TiAl(101) on Ti-ended Ti2AlC(0001) (211 MAX structure) by r²SCAN+rVV10 => work of separation 4.11 J/m², work of adhesion (at most twice the metal's surface energy) 4.09 J/m², contact angle 0 degrees, spacing 2.46 Å
P42/mnm MgF2(100) on P41212 TeO2(101) by r²SCAN+rVV10 with HSE06 band edges => valence offset (film less substrate) -3.93 eV, conduction offset (film less substrate) 1.58 eV
interface of ZnxCd1−xSe (x = 0.4375) with CdxMg1−xSe (x = 0.8125), strained to Zn0.375Cd0.625Se (001) by HSE06 + SOC => electron barrier from the first layer into the second -0.0505 eV, hole barrier from the first layer into the second 0.0936 eV, calculated first layer's gap 1.67 eV, calculated second layer's gap 1.71 eV
Pd (111) (Fm-3m)/CoSi2 (111) (Fm-3m) by r²SCAN+rVV10 => work of separation 4.18 J/m², shortest distance across 2.23 Å, contact potential 0.105 eV